HfNbO4 (I41md, #109)
functional: r²SCAN
computed E_gap: 0.30 eV

Ca3MgO4 (Cmmm, #65)
functional: HSE
computed E_gap: 5.61 eV

Na3CoO3 (P-1)
functional: HSE
computed E_gap: 3.49 eV

Ba4Ta6O19 (I23, #197)
functional: r2SCAN+rVV10
computed E_gap: 2.38 eV

CaGeSe2 (Pm, #6)
functional: r2SCAN+rVV10
computed E_gap: 0.92 eV

SmAgO2 (R-3m, #166)
functional: HSE
remark: 4f levels left out
computed E_gap: 3.87 eV

Y4Mg3Zn (Im-3m, #229)
functional: r²SCAN
computed E_gap: 0.00 eV

tetragonal Nb5Ge3
functional: r²SCAN
computed E_gap: 0.00 eV
experimental value: band gap 0 eV (a metal, no gap)

Th2NiSi3 (P-6m2, #187)
functional: r²SCAN
computed E_gap: 0.00 eV

BiMgO3 (P21/c, #14)
functional: HSE
computed E_gap: 2.37 eV

Na5AsS4Br2 (Amm2, #38)
functional: HSE
computed E_gap: 3.23 eV

Ga5As3Te3 (Pc, #7)
functional: rev-vdW-DF2
computed E_gap: 0.00 eV

Bi2SeS2 (Pnma)
functional: HSE06+D3
computed E_gap: 1.70 eV

orthorhombic Y2TiO5 (Pnma)
functional: HSE
computed E_gap: 5.19 eV

Ga8SbP7 (F-43m, #216)
functional: DD-RSH-CAM with spin-orbit coupling
computed E_gap: 1.44 eV

Zn2GaPN4 (I-4, #82)
functional: HSE
computed E_gap: 3.88 eV

Ga3SiCN3 (Pm, #6)
functional: r²SCAN
computed E_gap: 0.87 eV

Cu3SiS4 (Pmn21)
functional: r²SCAN
computed E_gap: 0.00 eV

Li5Cu(PO4)2 (Pm, #6)
functional: HSE
computed E_gap: 4.14 eV

Ti10Ga3Sb3 (Fmm2)
functional: GGA-PBEsol
computed E_gap: 0.00 eV

Ta2O5 (C2)
functional: r2SCAN+rVV10
computed E_gap: 2.81 eV
experimental value: Ta2O5 (phase not stated): band gap 4.2 eV (300 K)

calcium azide (Ca(N3)2) (Fddd, #70)
functional: r2SCAN+rVV10
computed E_gap: 3.91 eV

K5AuP2 (P63/mmc, #194)
functional: r²SCAN
computed E_gap: 0.85 eV

yttrium calcium oxyborate (Ca4YO(BO3)3) (Cm, #8)
functional: r²SCAN
computed E_gap: 5.14 eV

HgIn2Ga2As4S (R3m)
functional: HSE
computed E_gap: 0.42 eV

tetradymite-type Bi2Te2Se (R-3m, #166)
functional: HSE
computed E_gap: 0.71 eV
experimental value: band gap 0.3 eV

HgGa4As4Se (R3m, #160)
functional: HSE
computed E_gap: 0.99 eV

RbSr(CO3)F (P-6m2, #187)
functional: HSE
computed E_gap: 5.98 eV

SrGe2O5 (Pbam, #55)
functional: HSE
computed E_gap: 4.17 eV

KIO3 (R3c)
functional: HSE
computed E_gap: 4.08 eV
experimental value: KIO3 (P1): optical gap 4.02 eV (single crystal, 298 K, optical absorption edge)

La6WO12 (R-3, #148)
functional: HSE
computed E_gap: 4.59 eV

Fe5Al6 (Immm, #71), spin polarization neglected
functional: r²SCAN
computed E_gap: 0.00 eV